First-principles data

Q: What does GGA-PBEsol give for the (100) surface of ErFe2Si2 in I4/mmm (3.9 Å film) (remark: doubtful)?
A: The density of electronic states g(E) within roughly 0.2 eV on either side of the Fermi level is 2.068 states/eV per atom.

Task: estimate the DFT-LDA result for neutral antisite molybdenum on the aluminum sublattice (Mo_Al) (site 5 of 5) in Mo₂NiAl₉ in P1, no. 1 (36-atom cell, from the pure elements) (remark: doubtful: it includes the strain energy of another functional's geometry).
Answer: energy of formation 0.65 eV

Task: estimate the r²SCAN result for ordered Cd₂Se₀.₅S₀.₅Po in I4̄, no. 82.
Answer: formation enthalpy -0.56 eV atom⁻¹

Task: estimate the MS-PBEl result for a neutral vacancy on the tantalum sublattice (V_Ta) (site 2 of 2) in ZrTa₃C₄ in I4/mmm, no. 139 (32-atom cell).
Answer: density of electronic states g(E) within roughly 0.4 eV on either side of the Fermi level 0.240 states/eV per atom

Q: What does r²SCAN give for Zn substituting for Mg in MgAu5Ag2 in C2/m (1 in 4)?
A: The unit cell dimension a is 5.741 Å, the b is 5.746 Å, the lattice parameter c is 8.828 Å, the average bond length at the dopant site (12 nearest neighbors) is 2.874 Å and the per-atom volume change ΔV/V0 is -0.433 %.

Q: What does r²SCAN give for a neutral C vacancy (site 6 of 6) in Nb3WV2C6 in Pm (24-atom cell, from the pure elements)?
A: The energy of formation is 0.24 eV.

Q: What does r2SCAN+D4 give for the (100) surface of CaMgP in I4/mmm (10.2 Å film)?
A: The surface energy σ is 1.10 J/m².

Task: estimate the HSE result for TiNb₂(110) surface in I4/mmm, no. 139 (11.5 Å film) (remark: doubtful: it includes the strain energy of another functional's geometry).
Answer: surface energy σ 2.07 J/m²